DFT results

Within SevenNet-0 (machine-learned potential), Zr2AuZn [P4/mmm] (remark: without LO-TO splitting) is found to have a highest zone-center phonon of 162 cm⁻¹.

Within LAK, the beryllium zinc selenide Be3ZnSe4 [#215] is found to have a volume of 19.1 Å³ per atom.

Al2Ag2STeSe2 [#5] (+0.5% biaxial strain parallel to (001)) was studied in PBEsol, where its volume equals 24.5 Å³ per atom.

Within rVV10, Hf3S3Se2Te [#146] is found to have an elastic constant C13 of 10.43 GPa, an elastic constant C33 of 38.59 GPa, an elastic constant C44 of 9.47 GPa and a Poisson's ratio (Hill average) of 0.238.